Simulation summary

InAlPSb (Pmm2), on the lattice of InGaPSb / HSE06 hybrid DFT (remark: without LO-TO splitting) / highest zone-center phonon: 387 cm⁻¹
Cs2GeClBr5 (I4mm) / AM05 (remark: without LO-TO splitting) / highest zone-center phonon: 279 cm⁻¹
tetragonal CrFe4 (I4/mmm) / r2SCAN meta-GGA (remark: doubtful) / lowest optical phonon at the zone centre (negative if imaginary): 148.3 cm⁻¹
trigonal KAgPtF6 (P312) / DFT-LDA (remark: doubtful: it relaxed to a cell whose proportions differ from the given one's by over 8%) / volume: 16 Å³ per atom
rhombohedral ordered Mg0.2Cd0.8Se (R3m), -2.4% isotropic strain within the (0001) plane / PET-OMAD-S (machine-learned potential) / energy relative to the unstrained cell: 8.030 meV/atom / mean in-plane stress, positive in tension: -1.973 GPa
monoclinic Na2CdGeSeS3 (Cm) / DFT (PBEsol) / electron effective mass: 0.47 electron masses
rhombohedral LiIn2BiI6 (R3) / HISS (remark: without LO-TO splitting) / highest zone-center phonon: 170 cm⁻¹
tetragonal Ti2Nb2CN3 (P4mm) / r2SCAN meta-GGA / volume: 10 Å³ per atom
orthorhombic InCu2Bi (Pmmn) / r2SCAN meta-GGA / formation energy: 0.1 eV per atom
Hf2ZrS2Se4 (C2/m) / optB88-vdW / computed smallest direct gap: 0.759 eV
rhombohedral PtPbF6 (R-3) / optB88-vdW / hole mass (harmonic mean over directions): 1.955 m_e
rhombohedral ThOHCl (R-3m) / LDA (VWN) / computed smallest direct gap: 3.794 eV
B2PSb (R3m), +3% biaxial strain in the (0001) plane / PBEsol+D3(BJ) / computed band gap: 0.5 eV
orthorhombic MgGa2PbN4 (Pmm2) / DFT (PBEsol) / bulk modulus: 139 GPa
monoclinic Al4N3P (Pm), +3% (001) biaxial strain, out-of-plane dimension fixed / PET-OMAD-S (machine-learned potential) (remark: without LO-TO splitting) / highest zone-center phonon: 668 cm⁻¹
FeSi-type PdAl, -1% isotropic strain within the (001) plane / optB88-vdW / volume: 15 Å³ per atom
orthorhombic Co3Pt3Ni2 (Fmmm) / HSE06 hybrid DFT / computed band gap: 0.0 eV
trigonal NbWSSe3 (P3m1) / PBEsol+DMFT / largest lasting moment of a d shell in the paramagnet: 0.236 μB / mass enhancement of the quasiparticles: 1.140
rock-salt ScP (Fm-3m) / DFT-LDA / bulk modulus: 110 GPa
Ti2SSe3 (Pm) / rVV10 / lattice constant a: 6.020 Å / lattice constant b: 3.542 Å / lattice constant c: 6.136 Å / density: 4.629 g/cm³ / mean distance to the nearest neighbour: 2.508 Å / β of the conventional cell: 90.09 °
K2VMnF6 (Fm-3m) / PBEsol+U / lowest optical phonon at the zone centre (negative if imaginary): -63.17 cm⁻¹
tetragonal ordered BaAl2Si1.5Sn0.5 (P-4m2) / PBEsol+D3 / formation energy: -0.3 eV per atom
orthorhombic BaSrPb2Sb2O (Imm2) / HSE06 hybrid DFT (remark: doubtful: the cell and its end members may not have kept one structure) / energy of mixing from BaSr3Sb2O and BaPb3Sb2O in the I4mm structure: -35.06 meV/atom
cubic La3YO (Pm-3m), under 2 GPa pressure / r2SCAN meta-GGA / lattice constant a: 5.132 Å / density: 6.408 g/cm³ / mean distance to the nearest neighbour: 2.779 Å / shortest distance from O to its first shell of neighbours: 2.566 Å / longest distance from O to its first shell of neighbours: 2.566 Å / change in volume: -3.480 %